Computed values

Calculations on Nb substituted for one Si atom 5.1 Å below the Si-terminated C49-TiSi$_{2}$(021) surface (axes a < c < b) with rev-vdW-DF2 (remark: the real surface would probably be partly covered by its own adatoms) yield a vertical offset of Nb above the highest atoms of the clean substrate of -4.93 angstrom, a distance of Nb from the ideal lattice position of 0.17 angstrom, a d$_{min}$(Nb–Si) of 2.59 angstrom, a d$_{min}$(Nb–Ti) of 2.68 angstrom, a Bader effective charge of Nb of 0.47 e and a Δr$_{max}$ (host atoms) of 0.20 angstrom.
With rev-vdW-DF2, we obtain for Nb in place of one Si atom in the top plane of the Si-terminated Mo3Si(110) surface a vertical offset of Nb above the highest atoms of the clean substrate of 0.27 angstrom, a distance of Nb from the ideal lattice position of 0.28 angstrom, a d$_{min}$(Nb–Mo) of 2.64 angstrom, a Bader effective charge of Nb of 0.32 e and a Δr$_{max}$ (host atoms) of 0.08 angstrom.